[r2SCAN meta-GGA] Ca2Pd3O8 (space group R-3m): pressure coefficient of the band gap dE_g/dP = -0.2 meV/GPa, calculated ∂E_g/∂(ln V) = 0.02 eV, calculated V(∂E_g^dir/∂V) = -0.19 eV, modulus of hydrostatic compression = 127 GPa
[r2SCAN meta-GGA] trigonal CaRhSbO6 (space group P-31c), 121Sb Mössbauer parameters: isomeric shift of Sb referred to InSb = 7.01 mm/s, signed quadrupole coupling constant (QCC) of Sb = -2.90 mm/s, V_zz(Sb) = 6.62 ×10²¹ V/m², EFG asymmetry parameter η at the Sb site = 0.51
[r²SCAN+rVV10] monoclinic C24H18Cu2I2N4O3 (space group C2): shortest Cu–I bond length = 2.61 Å
[r2SCAN meta-GGA] rhombohedral TlTcF6 (space group R-3m): effective mass of electrons in the (001) plane = 11 m0, electron effective mass along the c axis = 1.0 m0
[r2SCAN meta-GGA] tetragonal LaY4Al5 (space group P4/mmm): V_zz(La) = -5.72 ×10²¹ V/m², EFG asymmetry parameter η at the La site = 0.00, La NQCC (absolute value) = 28.5 MHz, highest pure quadrupole resonance frequency of lanthanum = 6.10 MHz
[r2SCAN meta-GGA] CaCuAl (space group Pnma): average QTAIM atomic volume of Ca = 14.2 Å³, average QTAIM atomic volume of Cu = 26.3 Å³, average QTAIM atomic volume of Al = 18.7 Å³
[r2SCAN meta-GGA] tetragonal Ti2TaBi (space group P4/mmm): reflectance dip wavelength = 600 nm, dip reflectance = 51 %
[r2SCAN meta-GGA] cubic Ti3TaN4 (space group Pm-3m): cell volume per atom = 9.8 Å3/atom
[r2SCAN meta-GGA] rhombohedral CsLi6IrO6 (space group R-3m): average Cs Bader charge = 0.75 e, average Li Bader charge = 0.88 e, average Ir Bader charge = 1.98 e, average O Bader charge = -1.34 e
[r2SCAN meta-GGA] rhombohedral CdReF6 (space group R-3): Cd 4d electron count per atom (filled states) = 9.9, Cd 4d-band center vs. VBM (occupied states) = -7.64 eV, Re 5d electron count per atom (filled states) = 4.3, Re 5d-band center vs. VBM (occupied states) = -3.35 eV, F 2p electron count per atom (filled states) = 5.6, F 2p-band center vs. VBM (occupied states) = -5.17 eV
[r²SCAN+rVV10 shifted to the HSE06 gap] orthorhombic Sr3GaP3 (space group Pnma): calculated absorption threshold measured from the band-gap energy = 0.34 eV, direct absorption onset at α = 10 μm⁻¹ = 2.68 eV, coefficient of direct absorption for 589 nm light = 5.5 per μm, ideal solar cell efficiency η (thickness L = 0.5 μm, direct absorption) = 24.4 %
[r2SCAN meta-GGA] monoclinic V3Se4 (space group C2/m): reflectance dip wavelength = 650 nm, dip reflectance = 32 %
[r2SCAN meta-GGA] tetragonal La4Cu2N (space group I4/mmm): N 2p electron count per atom (filled states) = 3.9, occupied N 2p band center relative to the Fermi level = -2.88 eV
[r²SCAN shifted to the HSE06 gap] monoclinic ZnB3O4(OH)3 (space group P21/c): direct absorption onset at α = 1 μm⁻¹ = 7.47 eV, calculated absorption threshold measured from the band-gap energy = 0.56 eV, direct absorption onset at α = 10 μm⁻¹ = 8.37 eV, coefficient of direct absorption for 589 nm light = 0.00 per μm, ideal solar cell efficiency η (thickness L = 0.5 μm, direct absorption) = 0.0 %
[r2SCAN meta-GGA] cubic MgPdCu4 (space group F-43m): average QTAIM atomic volume of Mg = 5.6 Å³, average QTAIM atomic volume of Pd = 19.8 Å³, average QTAIM atomic volume of Cu = 13.4 Å³
[r²SCAN shifted to the HSE06 gap] orthorhombic Y3PS6 (space group Cmc21): static index of refraction (electronic only) = 2.48, electronic part of the relative permittivity (ε_el) = 6.17, index of refraction at 589 nm = 2.67, optical anisotropy Δn in the long-wavelength limit = 0.037, birefringence Δn at 589 nm = 0.007, direct absorption onset at α = 1 μm⁻¹ = 2.64 eV